r²SCAN run on α-quartz SiO2 in P3221, interstitial F, net spin 0 μB at charge +1 and 1 μB at charge 0, in a metastable form at charge +1 (remark: the same atoms are lower as another defect; one vibration describes it poorly; one charge would lose its carrier to a band; from an extrapolated curve; such values missed their lab check) finished: Huang–Rhys factor S for relaxation in charge state +1 from the geometry of charge state 0 = 59
HSE run on monoclinic Ga2O3, Ca_{Ga}–V_{O} pair, with the O site 3-coordinated by Ga (⟨d⟩ = 1.91 Å) and the Ga site 6-coordinated by O (⟨d⟩ = 2.00 Å), net spin moment 0 μ_B at q = +1, 1 μ_B at q = 0 (remark: one charge is never the lowest (negative U); one vibration describes it poorly; from an extrapolated curve; such values missed their lab check) finished: Huang–Rhys factor S for relaxation in charge state 0 from the geometry of charge state +1 = 88
DD-r2SCAN run on monoclinic HfO2 in P21/c, N on O's site next to a vacancy of O, on the O site with 3 Hf neighbours at a mean 2.08 Å and the O site with 3 Hf neighbours at a mean 2.08 Å, net spin 0 μB at charge +3 and 1 μB at charge +2, in a metastable form at charge +3 (remark: a lower electronic state was found; one charge is never the lowest (negative U); one vibration describes it poorly; such values missed their lab check) finished: Huang–Rhys factor S for relaxation in charge state +3 from the geometry of charge state +2 = 35, effective phonon frequency ħΩ for charge state +3 in the +3/+2 configuration coordinate diagram = 60 meV, Huang–Rhys factor S for relaxation in charge state +2 from the geometry of charge state +3 = 100, effective phonon frequency ħΩ for charge state +2 in the +3/+2 configuration coordinate diagram = 37 meV
HSE run on C-type Sc2O3, H_{i} center, net magnetization 0 μB (q = +1), 1 μB (q = 0) (remark: one charge is never the lowest (negative U); one vibration describes it poorly; such values missed their lab check) finished: Huang–Rhys factor S for relaxation in charge state +1 from the geometry of charge state 0 = 52, effective phonon frequency ħΩ for charge state +1 in the +1/0 configuration coordinate diagram = 98 meV, effective phonon frequency ħΩ for charge state 0 in the +1/0 configuration coordinate diagram = 66 meV
DD-r2SCAN run on Ge, N_{Ge}–Sn_{Ge} pair, net magnetization 1 μB (q = 0), 0 μB (q = -1) (remark: one vibration describes it poorly; from an extrapolated curve; such values missed their lab check) finished: Huang–Rhys factor S for relaxation in charge state 0 from the geometry of charge state -1 = 22
DD-r2SCAN run on beta-Si3N4, Mg_{Si}–Ti_{Si} pair, net magnetization 0 μB (q = 0), 1 μB (q = -1), metastable geometry for q = -1 (remark: one vibration describes it poorly; from an extrapolated curve; such values missed their lab check) finished: Huang–Rhys factor S for relaxation in charge state 0 from the geometry of charge state -1 = 20
DD-r2SCAN run on ZnSe, H_{i} center, net magnetization 1 μB (q = 0), 0 μB (q = -1) (remark: one charge is never the lowest (negative U); one vibration describes it poorly; such values missed their lab check) finished: Huang–Rhys factor S for relaxation in charge state 0 from the geometry of charge state -1 = 64, effective phonon frequency ħΩ for charge state 0 in the 0/-1 configuration coordinate diagram = 13 meV, Huang–Rhys factor S for relaxation in charge state -1 from the geometry of charge state 0 = 56, effective phonon frequency ħΩ for charge state -1 in the 0/-1 configuration coordinate diagram = 19 meV, emission linewidth at 0 K for electron capture by the 0 charge state = 0.19 eV, PL FWHM (0 K, hole capture, initial charge -1) = 0.19 eV
HISS run on Cu2O in Pn-3m, Mg on Cu's site, net spin 1 μB at charge 0 and 0 μB at charge -1, in a metastable form at charge -1 (remark: it has rearranged away from the named sites; one vibration describes it poorly; such values missed their lab check) finished: Huang–Rhys factor S for relaxation in charge state 0 from the geometry of charge state -1 = 15, effective phonon frequency ħΩ for charge state 0 in the 0/-1 configuration coordinate diagram = 18 meV, effective phonon frequency ħΩ for charge state -1 in the 0/-1 configuration coordinate diagram = 11 meV, PL FWHM (0 K, hole capture, initial charge -1) = 0.15 eV